With HSE06-D3(BJ)//r2SCAN+rVV10, we obtain for H2O adsorbed on a full inhibitor layer of HCOOH (bound by HCOOH + OH* → CHO2* + H2O; 4.1 per nm²) on amorphous SiO2 surface with an OH density of 4.1 nm⁻² (surface cell area 1.45 nm²) (remark: r2SCAN+rVV10 missed its lab check on layers' densities and losses; one patch of a glass that a learned potential made; the reference surface relaxed to a lower form; the slab has a lower form) a molecular ΔE_ads (negative for binding) of -0.55 eV.